RPBE//r²SCAN+rVV10 run on amorphous SiO2 with 4.1 OH groups per square nanometer, reaction O-H* + O-Mo(NtBu)2(NMe2)* → (O)2Mo(NtBu)2* + HNMe2 (later ligand exchange; following O-H* + Mo(NtBu)2(NMe2)2 → O-Mo(NtBu)2(NMe2)* + HNMe2; the grafted Mo is bonded to one O of the surface), periodic surface cell, 1.45 nm² (remark: r2SCAN+rVV10 missed its lab check on barriers; may be largely strain; one patch of a glass that a learned potential made) finished: reaction barrier = 0.58 eV, reverse barrier from the adsorbed products = 0.08 eV, overall barrier height, largest energy difference between any state and a later, higher one, counting desorption = 0.58 eV
rev-vdW-DF2//r²SCAN+rVV10 run on Si(111) with one H bonded to every outermost Si atom, etch step (*Si)SiH2Cl → *SiH + SiHCl(g) (SiHCl leaving), 1.15 nm^2 surface supercell (remark: r2SCAN+rVV10 missed its lab check on barriers; the products lie above the transition state; the saddle covers only part of the step) finished: activation energy Ea = 1.67 eV, maximum energy climb along the path through desorption, from any state to a later one = 2.26 eV